r2SCAN meta-GGA run on Cu (space group Fm-3m), Mn-Si pair (Mn on Cu's site and Si on Cu's site), 108-site supercell, 2.60 Å apart, on lattice sites 2.53 Å apart, sharing 4 host neighbours finished: shortest Si-Cu distance = 2.46 Å, displacement of Si off the lattice site = 0.06 Å